DFT results

CO2 (carbon dioxide) in P4_2/mnm, tetragonal / HSE06+D3 / energy difference ΔE with respect to the Pa-3 phase 6.83 meV/atom
SiO2 (silicon dioxide) in I4_1/amd, tetragonal / DFT (PBEsol) / energy difference ΔE with respect to the Pa-3 phase -283.8 meV/atom